Calculated properties

Bi2Mn5O12 [R-3]; r²SCAN; D_calc: 6.15 g cm⁻³; formation energy with respect to competing phases: 86 meV atom⁻¹; cohesion energy: 4.69 eV/atom
U2ON [Fm-3m], no spin; r²SCAN; D_calc: 15.79 g cm⁻³; cohesion energy: 5.60 eV/atom; electronic density of states at the Fermi level N(EF): 3.449 per eV per atom
ordered BeI1.5Br0.5 [P21]; r2SCAN+rVV10; magnetic moment: 0.00 μB per atom
K2MnF6 [Fm-3m]; r2SCAN+U; calculated band gap Eg: 4.13 eV
YMg2Si [Cmcm]; PBE; E_form: -0.30 eV/atom
Na2FeHfS4 [I-4]; r²SCAN; V/N: 25.4 Å³ per atom
CsBi2CdO6 [P-1]; r2SCAN+rVV10; G: 16 GPa; Young's modulus of elasticity: 43 GPa
RePSe [P21/c]; r²SCAN; V/N: 16.7 Å³ per atom
AlBS3 [P61]; HSEsol; calculated band gap Eg: 3.30 eV
CaRhSi3 [Cmmm]; r²SCAN; magnetic moment: 0.00 μB per atom
Li3AlS3 [Cmc21]; r2SCAN+rVV10; calculated minimum direct band gap: 4.47 eV
MgBeZnAs2 [P3m1]; r²SCAN; V/N: 17.6 Å³ per atom
tetragonal β-Bi2O3; r²SCAN; D_calc: 8.90 g cm⁻³; formation energy with respect to competing phases: 8 meV atom⁻¹; cohesion energy: 3.89 eV/atom [experiment: density 9.14 g/cm³ (β, tetragonal); Bi2O3 (P21/c): cohesive energy 3.61 eV per atom (heats of formation)]
MnRuAs [P-62m]; r2SCAN+rVV10; bulk modulus K: 178 GPa
CuNi4O5 [C2/m]; r²SCAN; largest site-resolved magnetic moment: 1.57 μ_B; volume magnetization μ0M: 0.00 T
AgIO3 [R3c]; HSE06; calculated minimum direct band gap: 3.89 eV [experiment: AgIO3 (Pca21): band gap 3.4 eV (approximate value)]
K2CdSnTe4 [I-42m]; HSE06; calculated band gap Eg: 1.38 eV
MnFeSn [P4/nmm]; r²SCAN; D_calc: 7.33 g cm⁻³; cohesion energy: 3.65 eV/atom; electronic density of states at the Fermi level N(EF): 0.561 per eV per atom
NaBi(BO3)2 [R-3]; r²SCAN (remark: or more); energy of the next band above the CBM at the same k-point, relative to the CBM: 5.00 eV; minimum energy separation to the next conduction band for states near the CBM: 5.00 eV; effective hole mass mh* along the direction of largest mass: 50 m0
AcCrReO6 [F-43m]; r²SCAN; V/N: 12.8 Å³ per atom
CoMnO4 [C2/c]; r2SCAN+U; calculated minimum direct band gap: 1.68 eV
Hf(CN2)2 [P2/m]; r2SCAN+rVV10; bulk modulus K: 58 GPa
FeZrF6 [P-1]; r2SCAN+U; D_calc: 3.51 g cm⁻³; formation energy with respect to competing phases: 20 meV atom⁻¹
W2CoNiSi2 [Ama2]; r²SCAN; G: 173 GPa; Young's modulus of elasticity: 435 GPa